Q: What does DFT-PBEsol give for AgAuPdSn (110) in F4̄3m, No. 216 (9.2 Å thick film) (remark: doubtful)?
A: The DOS near E_F (about ±0.2 eV) is 0.342 states/eV per atom.

Q: What does DFT (LDA) give for CoPtCu (100) in I4mm, No. 107 (5.3 Å thick film)?
A: The DOS near E_F (about ±0.2 eV) is 1.166 states/eV per atom, the spin polarization around the Fermi energy is -61.55 % and the largest local magnetic moment (spin contribution) is 1.830 μ_B.

Task: estimate the OFR2 result for SrPdAs in P6₃/mmc, No. 194.
Answer: DOS near E_F (about ±0.2 eV) 0.686 states/eV per atom

Task: estimate the DFT-r2SCAN result for RuPtP (110) in F4̄3m, No. 216 (7.8 Å thick film).
Answer: DOS near E_F (about ±0.2 eV) 0.488 states/eV per atom